crystal & space group & case & method & calculated E_g (direct) [eV] \\
\hline
Zn₆SeTe₅ & P3m1 & uniaxial strain ε = -2% along [1-100] & HSE06@PBE & 1.470 \\